First-principles data

With HISS, we obtain for one Sn atom replacing In in the vicinity of the bixbyite-type In₂O₃(001)/amorphous Al₂O₃ interface (site in bixbyite In₂O₃, depth 3.7 Å, origin at interface 1) (remark: one site in one model; shallow levels aren't counted) a stable charge across the gap of bixbyite In2O3 of 1 e.